Task: estimate the DFT (LDA) result for BaSrCo4P8 (P4/mmm) (remark: doubtful: it includes the strain energy of another functional's geometry).
Answer: energy of mixing from BaCo2P4 and SrCo2P4 in the I4/mmm structure 4.862 meV/atom